Computed values

compound & space group & case & functional & remark & surface energy [J/m²] \\
\hline
LiInTe$_2$ (lithium indium ditelluride) & #33 & (120)-oriented surface & DFT-r2SCAN & - & 0.31 \\
(001)-oriented NbNiO$_4$ surface & #12 & - & DFT-r2SCAN & - & 0.84 \\
(121)-oriented Ag$_8$Li$_2$Mg$_5$Pb$_5$S$_{20}$ surface & #82 & - & DFT-r2SCAN & perhaps lowered by a distortion & 0.42 \\
(331)-oriented Li$_6$O$_2$Te surface & #227 & - & DFT-r2SCAN & - & 0.70 \\
(0001)-oriented S$_4$Sb$_3$Ta$_2$ surface & #164 & - & r²SCAN+D4 & - & 0.18 \\
(101)-oriented Li$_2$Se$_2$Zn surface & #25 & - & r²SCAN+rVV10 & may be polar & 0.58 \\
(320)-oriented Al$_2$CuLiO$_8$Zn$_4$ surface & #6 & - & DFT-r2SCAN & - & 0.99 \\
(010)-oriented Ba$_9$K$_2$O$_4$Sn$_3$ surface & #65 & - & r²SCAN+rVV10 & - & 0.50 \\
(10$\bar{1}$0)-oriented Bi$_4$Br$_9$Ca$_{12}$K$_3$Se$_3$ surface & #155 & - & DFT-r2SCAN & - & 0.52 \\
AcCuSb2 & P4/nmm & (100) surface & r²SCAN+rVV10 & - & 0.97 \\
(100)-oriented beta-zinc(II) oxalate surface & - & - & DFT-r2SCAN & - & 0.24 \\
(0001)-oriented Ga$_2$Mo surface & #180 & - & DFT-r2SCAN & perhaps lowered by a distortion & 1.26 \\
(20$\bar{1}$)-oriented B$_2$O$_7$Po$_2$ surface & #12 & - & DFT-PBEsol & perhaps lowered by a distortion & 0.25 \\
(111)-oriented As$_2$SSc$_5$ surface & #62 & - & DFT-r2SCAN & - & 1.22 \\
(331)-oriented Ir$_2$Sr surface & #227 & - & DFT-r2SCAN & - & 1.43 \\
(101)-oriented L10 IrNb surface & - & - & DFT-r2SCAN & - & 2.33 \\
(101)-oriented AlAs$_{12}$Ga$_3$In$_8$ surface & #1 & - & DFT-r2SCAN & - & 0.62 \\
(0001)-oriented Au$_8$BaGe$_8$LaSc$_6$ surface & #143 & - & DFT-r2SCAN & - & 0.91 \\
(103)-oriented AlIr$_3$Si$_3$ surface & #76 & - & DFT-PBEsol & - & 1.86 \\
Al2TeO6 & Pnma & (101) surface, another cut & DFT-r2SCAN & - & 1.28 \\
(10$\bar{1}$1)-oriented Au$_7$Bi$_6$CoSb$_{10}$ surface & #148 & no spin & DFT-r2SCAN & - & 0.57 \\
(0001)-oriented Ge$_6$ScTe$_2$ surface & #166 & - & DFT-r2SCAN & - & 0.05 \\
BeZn4HgTe6 & No. 113 & (110) surface & r²SCAN+rVV10 & - & 0.42 \\
(210)-oriented enargite AsCu$_3$S$_4$ surface & - & - & r²SCAN+rVV10 & - & 0.46 \\
(40$\bar{4}$1)-oriented PtTe$_6$ surface & #148 & - & r²SCAN+rVV10 & - & 0.37 \\
(321)-oriented Ge$_3$Ru$_8$Ti$_5$ surface & #221 & - & DFT-r2SCAN & may be polar & 2.79 \\
(100)-oriented S$_4$SiTl$_2$Zn surface & #82 & - & r²SCAN+rVV10 & - & 0.41 \\
Nb3Ru & Fm-3m & (111) surface & DFT-r2SCAN & - & 2.91 \\
(0001)-oriented CuNiTe$_2$ surface & #164 & no spin & DFT-r2SCAN & - & 0.08 \\
(102)-oriented ordered Cd$_{0.75}$Zn$_{0.25}$Te surface & #121 & - & r²SCAN+rVV10 & - & 0.39 \\
HfTi2Ni2 & C2/m & (111) surface, no spin & DFT-r2SCAN & perhaps lowered by a distortion & 1.99 \\
La$_2$Be$_2$O$_5$ (BEL) & #15 & (100)-oriented surface & DFT-r2SCAN & - & 1.14 \\